Calculated properties

Within a mean-field microkinetic model on rev-vdW-DF2 (worse than guessing on published processes), thermal ALD of Ir on Ir(100) from IrF6, then HCOOH (doses: 10 Pa for 2 s then 100 Pa for 10 s, with 5 s purges) (remark: this model missed its lab check; no growth of Ir; that may be false, as this functional puts deposition too far uphill) is found to have a net Ir gain per ALD cycle at a substrate temperature of 200 °C of 0.00 atoms/nm² and a net Ir gain per ALD cycle at a substrate temperature of 300 °C of 0.00 atoms/nm².